First-principles data

Task: estimate the PBEsol on HSE06 geometries result for S on C's site next to Ti on Si's site in 4H-SiC (P63mc) (4H polytype, charge 0, spin 1, on the quasi-cubic site of C and the quasi-cubic site of Si, about C3v symmetry, nucleus: Si with 4 C at 1.83 to 1.94 Å, 2.71 Å from the atom with the most spin, mean of 3 alike).
Answer: net unpaired spin inside the atomic Voronoi polyhedron 0.036 electrons

Q: What does r2SCAN on HSE06 geometries give for a tungsten substitutional on hafnium in HfZrO4 (Pc) (polar orthorhombic phase, Hf and Zr in alternate (001) planes, charge -2, spin 1, about C1 symmetry, nucleus: Hf with 7 O at 2.06 to 2.24 Å, 3.29 Å from the atom with the most spin) (remark: this charge is never the stable one)?
A: The net unpaired spin inside the atomic Voronoi polyhedron is 0.025 electrons.

Task: estimate the r2SCAN on HSE06 geometries result for a palladium substitutional on hafnium in monoclinic HfO2 (charge +1, spin 1/2, about C1 symmetry, nucleus: Hf with 7 O at 2.03 to 2.33 Å, 2.33 Å from the atom with the most spin).
Answer: net unpaired spin inside the atomic Voronoi polyhedron -0.010 electrons

Q: What does PBEsol on HSE06 geometries give for a defect pair of a substitutional selenium atom and a substitutional indium atom in diamond cubic Si (charge 0, spin 1/2, about C3v symmetry, nucleus: Si with 3 Si at 2.34 Å and 1 Se at 2.48 Å, with the most spin, mean of 3 alike) (remark: probably depends on the cell's size)?
A: The net unpaired spin inside the atomic Voronoi polyhedron is 0.095 electrons.

Task: estimate the PBEsol on HSE06 geometries result for a defect pair of a lanthanum substitutional on hafnium and an aluminum substitutional on silicon in zircon-type HfSiO4 (charge -1, spin 1/2, about C1 symmetry, nucleus: Hf with 8 O at 2.05 to 2.30 Å, 2.05 Å from the atom with the most spin).
Answer: net unpaired spin inside the atomic Voronoi polyhedron -0.009 electrons

Q: What does DFT-HSE06 give for La on Zr's site next to interstitial H in monoclinic ZrO2 (P21/c) (charge -1, spin 1/2, about C1 symmetry, nucleus: La with 7 O at 2.26 to 2.46 Å, part of the defect, 3.61 Å from the atom with the most spin) (remark: this charge is never the stable one)?
A: The net unpaired spin inside the atomic Voronoi polyhedron is 0.005 electrons, the d-orbital spin population in the atom's PAW sphere is 0.002 electrons and the f-orbital spin population in the atom's PAW sphere is 0.002 electrons.